Relaxed structures from a DFT study of Si on C's site at the C core of the 90° Shockley partial in SiC (F-43m)

They can include metastable forms and reference structures, such as a clean host or a free molecule. Learned potentials proposed many of the starting structures, and made any amorphous part.

The defect in the dipole's cell (C287Si289), relaxed in r2SCAN:
576
Lattice="15.0888 -15.1411 0.0158 16.9147 15.1411 -0.0209 0 0 12.3218" pbc="T T T"
Si 17.458 -12.286 0.012
C 12.054 -10.412 0.011
Si 13.836 -9.778 0.01
C 8.442 -7.876 0.017
C 13.821 -7.884 0.007
Si 15.605 -7.256 0.006
C 15.638 -5.366 0.006
C 20.929 -5.381 0.004
Si 22.703 -4.792 0.027
Si 6.6 -4.692 0.011
Si 17.423 -4.735 0.004
C 27.881 -2.92 0.03
C 6.525 -2.803 0.006
C 17.506 -2.845 0.013
Si 2.878 -2.194 0.012
Si 14.027 -2.199 0.001
Si 19.291 -2.214 0.011
C 2.617 -0.308 0.034
C 14.292 -0.316 0.001
Si 0.813 0.322 0.006
Si 6.05 0.358 0.017
C 16.278 2.213 -0.005
C 27.27 2.163 0.009
Si 29.045 2.833 -0.004
Si 12.825 2.895 -0.002
C 18.153 4.739 -0.001
C 23.547 4.697 0.031
C 12.869 4.76 0.005
Si 25.351 5.339 0.006
Si 9.352 5.364 -0.005
Si 14.63 5.377 0.001
Si 19.948 5.365 0.004
C 9.354 7.21 0.014
C 14.638 7.254 0.006
C 19.965 7.261 0.002
Si 11.11 7.844 0.024
Si 16.401 7.89 0
Si 21.755 7.894 0.007
C 16.366 9.776 -0.003
C 21.731 9.794 -0.003
Si 12.837 10.351 0.012
Si 18.129 10.412 -0.006
C 18.036 12.3 -0.013
Si 14.494 12.908 -0.006
C 22.766 -2.901 0.097
Si 10.914 0.494 0.136
Si 23.544 2.776 0.072
C 11.09 9.709 0.053
Si 24.536 -2.315 0.19
C 25.063 -0.49 0.617
Si 8.814 0.499 1.165
C 26.598 -0.492 1.321
C 9.408 -2.734 1.447
C 13.054 -12.933 1.549
C 14.738 -10.405 1.549
C 20.032 -10.369 1.53
Si 16.506 -9.771 1.547
C 11.128 -7.885 1.547
C 16.491 -7.885 1.545
C 21.779 -7.885 1.537
Si 12.928 -7.254 1.548
Si 18.262 -7.251 1.543
C 12.962 -5.354 1.547
C 18.291 -5.368 1.542
C 7.549 -5.294 1.548
Si 20.066 -4.751 1.544
Si 9.366 -4.661 1.508
Si 14.766 -4.73 1.546
C 20.141 -2.863 1.542
C 14.863 -2.837 1.55
Si 11.333 -2.155 1.524
Si 16.674 -2.202 1.544
C 22.169 -0.368 1.491
C 16.929 -0.315 1.526
Si 18.753 0.321 1.498
Si 30.179 0.314 1.515
C 3.261 2.229 1.534
C 13.648 2.217 1.539
C 18.956 2.21 1.527
C 8.45 2.311 1.466
Si 20.789 2.825 1.534
Si 4.983 2.902 1.516
Si 10.204 2.934 1.526
Si 15.424 2.851 1.538
C 15.496 4.737 1.54
C 20.842 4.726 1.544
C 26.243 4.671 1.54
C 10.227 4.779 1.543
Si 6.699 5.398 1.507
Si 11.993 5.374 1.545
Si 17.274 5.373 1.539
C 17.291 7.263 1.54
Si 13.753 7.869 1.549
Si 19.07 7.898 1.539
C 19.042 9.792 1.536
Si 15.469 10.395 1.54
Si 20.822 10.435 1.536
C 15.387 12.281 1.532
Si 17.12 12.932 1.528
C 16.892 14.823 1.521
Si 14.815 -12.294 1.552
Si 11.131 -9.802 1.553
Si 23.552 -7.302 1.553
Si 7.544 -7.226 1.56
C 23.549 -5.452 1.562
Si 25.298 -4.84 1.628
C 3.828 -2.811 1.556
Si 21.921 -2.264 1.585
Si 26.979 -2.329 1.563
Si 5.612 -2.143 1.568
C 5.337 -0.258 1.614
C 11.756 -0.306 1.587
Si 3.482 0.344 1.564
Si 13.498 0.326 1.556
Si 26.269 2.733 1.555
Si 22.651 5.34 1.569
C 11.995 7.237 1.559
C 22.666 7.261 1.55
C 13.722 9.746 1.553
C 25.276 -2.994 1.727
C 24.382 2.117 1.66
Si 23.92 0.242 1.875
C 9.093 -0.282 2.892
Si 8.6 -2.106 3.021
C 29.283 -0.335 3.014
Si 21.331 0.287 3.011
Si 27.406 0.266 2.967
Si 7.58 2.942 3.014
C 7.582 4.797 3.041
C 15.716 -12.925 3.09
Si 17.466 -12.286 3.093
C 12.05 -10.42 3.089
C 17.396 -10.402 3.087
Si 13.834 -9.782 3.088
Si 19.151 -9.761 3.08
C 8.44 -7.88 3.097
C 13.822 -7.887 3.086
C 19.133 -7.888 3.082
Si 15.607 -7.256 3.084
Si 20.898 -7.275 3.079
Si 10.235 -7.23 3.084
C 15.642 -5.366 3.083
C 20.905 -5.416 3.083
C 10.254 -5.303 3.071
Si 22.673 -4.848 3.091
Si 12.076 -4.705 3.086
Si 17.427 -4.734 3.081
Si 6.652 -4.634 3.094
C 22.68 -3.02 3.088
C 27.86 -2.904 3.107
C 12.155 -2.808 3.095
C 17.522 -2.846 3.078
C 6.647 -2.668 3.092
Si 2.873 -2.196 3.09
Si 14.008 -2.191 3.088
Si 19.311 -2.218 3.073
C 2.626 -0.306 3.088
C 14.291 -0.308 3.11
C 19.539 -0.327 3.052
Si 0.826 0.325 3.072
Si 10.866 0.338 3.09
Si 16.097 0.328 3.083
C 11.019 2.225 3.059
C 16.282 2.215 3.076
C 21.652 2.174 3.093
C 27.243 2.166 3.067
C 5.823 2.349 3.068
Si 12.792 2.849 3.075
Si 29.033 2.821 3.062
Si 18.081 2.85 3.07
C 12.851 4.729 3.083
C 18.157 4.743 3.077
C 23.543 4.69 3.129
Si 25.35 5.333 3.087
Si 9.347 5.39 3.073
Si 14.621 5.361 3.081
Si 19.951 5.375 3.08
C 9.344 7.244 3.082
C 14.634 7.241 3.085
C 19.975 7.276 3.079
Si 11.113 7.842 3.102
Si 16.399 7.883 3.081
Si 21.77 7.914 3.085
C 11.097 9.696 3.131
C 16.366 9.77 3.078
C 21.762 9.835 3.076
Si 12.833 10.355 3.097
Si 18.128 10.41 3.075
C 18.035 12.298 3.067
Si 14.476 12.917 3.059
Si 6.015 0.499 3.215
Si 23.529 2.767 3.187
Si 24.361 -2.347 3.274
C 23.841 -0.507 3.734
Si 8.107 0.505 4.249
C 22.296 -0.486 4.393
C 26.735 -0.38 4.55
C 8.44 2.313 4.548
C 13.039 -12.937 4.624
Si 14.809 -12.3 4.629
C 14.734 -10.409 4.629
C 20.03 -10.365 4.63
Si 11.148 -9.779 4.63
Si 16.504 -9.775 4.627
C 11.138 -7.872 4.623
C 16.488 -7.888 4.625
C 21.781 -7.883 4.62
Si 18.258 -7.256 4.622
Si 23.553 -7.292 4.634
Si 7.543 -7.227 4.637
Si 12.933 -7.249 4.624
C 12.967 -5.354 4.621
C 18.285 -5.376 4.622
C 23.55 -5.434 4.642
C 7.548 -5.298 4.633
Si 20.058 -4.765 4.62
Si 9.363 -4.663 4.623
Si 14.768 -4.731 4.621
C 20.125 -2.887 4.611
C 3.81 -2.829 4.625
C 14.868 -2.842 4.618
C 9.4 -2.736 4.619
Si 21.9 -2.319 4.576
Si 26.97 -2.273 4.633
Si 16.674 -2.203 4.611
Si 5.577 -2.144 4.629
C 16.93 -0.316 4.616
Si 3.42 0.335 4.647
Si 13.435 0.338 4.647
Si 18.73 0.326 4.594
Si 30.156 0.311 4.572
C 3.254 2.229 4.623
C 13.637 2.219 4.621
C 18.944 2.216 4.612
Si 15.422 2.847 4.617
Si 20.766 2.848 4.609
Si 26.338 2.811 4.638
Si 4.979 2.907 4.62
Si 10.198 2.888 4.595
C 10.223 4.75 4.602
C 15.494 4.735 4.622
C 20.833 4.742 4.621
C 26.278 4.715 4.622
Si 6.701 5.396 4.592
Si 11.988 5.363 4.624
Si 17.274 5.369 4.619
Si 22.644 5.353 4.648
C 11.994 7.228 4.635
C 17.29 7.259 4.621
C 22.663 7.268 4.63
Si 13.752 7.864 4.626
Si 19.069 7.893 4.621
C 13.724 9.738 4.627
C 19.038 9.785 4.615
Si 15.468 10.396 4.616
Si 20.816 10.425 4.615
C 15.383 12.286 4.601
Si 17.119 12.934 4.602
C 16.892 14.826 4.585
Si 25.307 -4.829 4.684
C 25.288 -2.975 4.742
Si 11.291 -2.157 4.651
C 5.163 -0.284 4.681
C 11.575 -0.275 4.694
C 24.555 2.148 4.742
Si 24.988 0.262 4.957
C 7.825 -0.287 5.96
Si 21.495 0.321 6.012
C 22.758 -2.89 6.113
C 17.502 -2.846 6.144
Si 19.284 -2.216 6.123
Si 8.319 -2.139 6.093
C 19.621 -0.328 6.091
C 29.365 -0.338 6.127
Si 27.569 0.266 6.082
C 21.681 2.203 6.117
C 5.874 2.251 6.144
Si 7.589 2.924 6.1
C 7.581 4.778 6.124
Si 9.352 5.362 6.137
C 9.355 7.206 6.137
C 18.035 12.3 6.147
Si 14.488 12.908 6.139
C 15.708 -12.927 6.171
Si 17.458 -12.286 6.173
C 12.052 -10.414 6.171
C 17.394 -10.399 6.168
Si 13.835 -9.779 6.17
Si 19.148 -9.746 6.162
C 8.442 -7.876 6.178
C 13.82 -7.884 6.166
C 19.137 -7.872 6.163
Si 15.604 -7.256 6.165
Si 20.908 -7.26 6.161
Si 10.24 -7.238 6.164
C 15.637 -5.366 6.163
C 20.929 -5.381 6.165
C 10.27 -5.328 6.151
Si 22.701 -4.789 6.177
Si 6.6 -4.692 6.172
Si 12.088 -4.717 6.162
Si 17.422 -4.736 6.159
C 27.873 -2.919 6.156
C 6.525 -2.803 6.167
C 12.19 -2.826 6.161
Si 2.878 -2.194 6.173
Si 14.026 -2.199 6.162
C 2.616 -0.308 6.193
C 14.292 -0.316 6.163
Si 0.812 0.322 6.166
Si 16.091 0.324 6.151
Si 6.051 0.358 6.177
C 16.278 2.212 6.158
C 27.267 2.161 6.167
C 11.073 2.338 6.152
Si 18.078 2.848 6.154
Si 23.542 2.775 6.221
Si 29.043 2.831 6.155
Si 12.825 2.895 6.16
C 18.153 4.739 6.161
C 23.548 4.696 6.188
C 12.869 4.761 6.166
Si 25.351 5.338 6.166
Si 14.63 5.377 6.164
Si 19.948 5.366 6.164
C 14.638 7.254 6.168
C 19.965 7.261 6.164
Si 11.11 7.842 6.175
Si 16.401 7.889 6.162
Si 21.755 7.894 6.168
C 11.09 9.706 6.204
C 16.366 9.776 6.159
C 21.731 9.794 6.158
Si 12.835 10.352 6.164
Si 18.129 10.412 6.155
Si 24.531 -2.321 6.332
Si 10.915 0.494 6.298
C 25.058 -0.496 6.774
Si 8.814 0.499 7.325
Si 21.806 -2.129 7.488
C 26.597 -0.494 7.479
C 9.409 -2.733 7.609
C 22.15 -0.284 7.605
C 8.449 2.311 7.625
C 13.051 -12.935 7.708
Si 14.813 -12.296 7.712
C 14.735 -10.408 7.709
C 20.028 -10.378 7.69
Si 11.131 -9.801 7.713
Si 16.503 -9.775 7.708
C 11.129 -7.885 7.708
C 16.485 -7.888 7.704
C 21.775 -7.902 7.695
Si 23.564 -7.351 7.683
Si 12.928 -7.254 7.708
Si 18.255 -7.257 7.703
Si 7.544 -7.226 7.72
C 23.573 -5.523 7.673
C 12.963 -5.354 7.708
C 18.284 -5.372 7.7
C 7.549 -5.294 7.708
Si 20.059 -4.757 7.698
Si 9.367 -4.66 7.669
Si 14.768 -4.731 7.706
C 20.081 -2.858 7.658
C 3.826 -2.812 7.717
C 14.871 -2.838 7.707
Si 27.004 -2.331 7.698
Si 11.336 -2.154 7.687
Si 16.687 -2.205 7.697
Si 5.611 -2.144 7.729
C 11.757 -0.304 7.75
C 16.936 -0.318 7.685
Si 3.481 0.341 7.725
Si 13.5 0.326 7.719
Si 18.761 0.316 7.656
Si 30.176 0.313 7.673
C 3.258 2.225 7.694
C 13.649 2.217 7.701
C 18.961 2.205 7.687
Si 26.268 2.734 7.713
Si 15.426 2.85 7.701
Si 20.793 2.82 7.69
Si 4.981 2.896 7.676
Si 10.202 2.936 7.684
C 15.496 4.737 7.703
C 20.845 4.722 7.703
C 26.243 4.672 7.7
C 10.223 4.783 7.697
Si 22.653 5.339 7.729
Si 6.696 5.384 7.665
Si 11.99 5.376 7.705
Si 17.274 5.371 7.702
C 11.99 7.239 7.718
C 17.291 7.262 7.702
C 22.667 7.26 7.711
Si 13.749 7.872 7.708
Si 19.07 7.896 7.702
C 13.716 9.749 7.711
C 19.041 9.791 7.698
Si 15.465 10.396 7.699
Si 20.821 10.434 7.697
C 15.379 12.281 7.686
Si 17.115 12.931 7.685
C 16.889 14.821 7.68
Si 25.301 -4.85 7.784
C 25.322 -3.004 7.845
C 5.337 -0.259 7.774
C 24.382 2.125 7.814
Si 23.917 0.258 8.02
C 9.093 -0.281 9.053
Si 27.407 0.266 9.128
C 17.386 -10.415 9.248
Si 13.833 -9.783 9.249
Si 19.138 -9.782 9.241
C 13.821 -7.888 9.247
C 19.107 -7.921 9.242
Si 15.605 -7.258 9.245
Si 20.864 -7.327 9.239
Si 10.236 -7.228 9.245
C 20.849 -5.489 9.243
C 15.642 -5.368 9.244
C 10.256 -5.301 9.232
Si 22.671 -5.147 9.249
Si 12.079 -4.705 9.247
Si 17.427 -4.736 9.243
Si 22.651 -3.05 9.212
C 17.527 -2.848 9.239
Si 19.318 -2.216 9.236
Si 8.6 -2.106 9.182
C 2.624 -0.308 9.249
C 19.552 -0.33 9.215
C 29.284 -0.335 9.174
Si 0.823 0.321 9.232
Si 16.104 0.323 9.245
Si 21.342 0.287 9.181
C 11.017 2.23 9.22
C 16.286 2.212 9.237
C 27.241 2.167 9.227
C 5.821 2.345 9.229
Si 18.087 2.845 9.233
Si 29.032 2.82 9.223
Si 7.578 2.937 9.175
Si 12.79 2.851 9.236
C 12.848 4.732 9.244
C 18.159 4.739 9.238
C 7.581 4.789 9.202
Si 25.353 5.335 9.248
Si 9.346 5.381 9.234
Si 14.619 5.362 9.242
Si 19.955 5.367 9.243
C 9.342 7.232 9.243
C 14.63 7.244 9.246
C 19.976 7.271 9.241
Si 16.396 7.884 9.242
Si 21.771 7.911 9.246
C 16.362 9.771 9.239
C 21.762 9.833 9.237
Si 18.125 10.409 9.236
C 18.029 12.297 9.227
Si 14.477 12.917 9.22
C 15.711 -12.931 9.251
Si 17.46 -12.294 9.254
C 12.049 -10.421 9.25
C 8.442 -7.878 9.257
Si 6.652 -4.635 9.255
C 27.862 -2.902 9.269
C 12.161 -2.807 9.256
C 6.646 -2.668 9.253
Si 2.869 -2.197 9.25
Si 14.019 -2.192 9.25
C 14.296 -0.309 9.271
Si 10.865 0.341 9.251
C 21.658 2.175 9.256
Si 23.533 2.771 9.349
C 23.546 4.693 9.29
Si 11.109 7.841 9.264
C 11.092 9.696 9.294
Si 12.83 10.358 9.258
Si 6.014 0.496 9.376
Si 24.579 -2.239 9.456
C 23.866 -0.451 9.897
Si 8.106 0.504 10.411
C 22.315 -0.442 10.592
C 26.745 -0.376 10.718
Si 30.157 0.31 10.734
C 8.439 2.313 10.71
C 16.892 14.824 10.747
C 13.037 -12.938 10.785
Si 14.807 -12.302 10.79
C 14.732 -10.411 10.79
C 20.027 -10.373 10.791
Si 11.151 -9.776 10.791
Si 16.501 -9.778 10.788
C 11.14 -7.87 10.784
C 16.483 -7.891 10.787
C 21.777 -7.899 10.783
Si 18.252 -7.261 10.783
Si 23.563 -7.335 10.823
Si 7.543 -7.227 10.798
Si 12.934 -7.248 10.786
C 23.569 -5.496 10.847
C 12.969 -5.353 10.782
C 18.279 -5.38 10.785
C 7.549 -5.298 10.794
Si 20.054 -4.77 10.786
Si 25.307 -4.829 10.85
Si 9.364 -4.663 10.784
Si 14.772 -4.731 10.784
C 20.072 -2.884 10.814
C 3.809 -2.83 10.785
C 14.878 -2.842 10.783
C 9.401 -2.736 10.78
Si 27.009 -2.271 10.825
Si 11.293 -2.157 10.811
Si 16.69 -2.206 10.782
Si 5.576 -2.145 10.79
C 5.163 -0.285 10.843
C 16.939 -0.319 10.78
Si 3.418 0.333 10.808
Si 13.436 0.338 10.806
Si 18.742 0.319 10.763
C 3.252 2.225 10.783
C 13.637 2.219 10.78
C 18.949 2.211 10.776
Si 15.423 2.847 10.776
Si 20.774 2.834 10.782
Si 26.343 2.82 10.802
Si 4.977 2.902 10.781
Si 10.196 2.891 10.759
C 15.494 4.735 10.781
C 20.838 4.732 10.787
C 26.281 4.721 10.784
C 10.219 4.755 10.771
Si 6.698 5.384 10.755
Si 11.985 5.365 10.787
Si 17.274 5.368 10.779
Si 22.646 5.351 10.811
C 11.989 7.231 10.8
C 17.29 7.258 10.78
C 22.663 7.267 10.792
Si 13.749 7.866 10.789
Si 19.069 7.892 10.781
C 13.72 9.74 10.791
C 19.037 9.784 10.775
Si 15.465 10.397 10.778
Si 20.815 10.425 10.775
C 15.379 12.287 10.767
Si 17.117 12.933 10.765
C 11.575 -0.273 10.854
C 24.563 2.17 10.914
C 25.343 -2.973 10.955
Si 21.817 -2.233 10.978
Si 25.002 0.293 11.133
C 7.825 -0.288 12.121
Si 21.515 0.299 12.221
C 15.708 -12.926 12.332
C 17.394 -10.399 12.329
Si 19.148 -9.746 12.323
C 19.137 -7.871 12.323
Si 20.908 -7.259 12.321
Si 10.24 -7.238 12.326
C 10.27 -5.327 12.312
Si 12.088 -4.716 12.322
C 12.19 -2.826 12.32
Si 8.319 -2.14 12.254
C 19.629 -0.327 12.267
C 29.37 -0.338 12.292
Si 16.091 0.324 12.31
Si 27.577 0.269 12.25
C 21.686 2.188 12.307
C 5.874 2.251 12.306
C 11.073 2.338 12.314
Si 18.078 2.848 12.314
Si 7.589 2.925 12.264
C 7.581 4.779 12.29
